First-principles data

At the rev-vdW-DF2 level, NH2NH* on dmbd-precovered Ru(10-15) (1.2 dmbd/nm²) (1.69 nm² cell, dmbd: 2,3-dimethylbutadiene) (remark: this method missed its lab check on clean surfaces; the clean surface was searched harder than the layer; the clean surface's cell may differ in width) shows an E_ads − E_ads(clean surface), positive if weaker of 0.21 eV.
According to rev-vdW-DF2, the surface reaction CHCHCCH_ads → C2H2_ads + CHC_ads on NiAl(100), Al termination has a C–C separation in the transition state of the bond undergoing scission of 2.07 Å, a TS imaginary mode frequency with a frozen slab (absolute value) of 386 1/cm, a net QTAIM charge on the adsorbate in the transition state of -3.90 e and a change in forward activation energy on including zero-point energy of -0.08 eV.
According to PBEsol ΔSCF on r2SCAN+rVV10 geometries, a C atom (bonded to 2 H, N and C; C-N 1.52 Å, C-C 1.52 Å; one of 3 alike) of intact adsorbed SiH2(NEt2)2 on clean (0001) surface of β-Si3N4 (at a coverage of 0.67/nm²) (remark: not checked against measurements; the surface is metastable, as it has a lower form; partly dissociated, with a bond stretched by over 18%; at best metastable, as a reacted form is lower) has a C 1s XPS binding-energy shift from gaseous BDEAS C bonded to 2 H, N and C of 0.29 eV.
At the DFT (PBEsol) level, a lone Hf adatom on stepped Cu(111) at the B step (triangular microfacet) (remark: the same calculation in r2SCAN+rVV10 missed its lab check on metal adatoms; the adatom is metastable, as it's lower once it enters or rearranges the surface) shows an adsorption energy at the step foot, relative to the free atom (negative = bound) of -6.175 eV.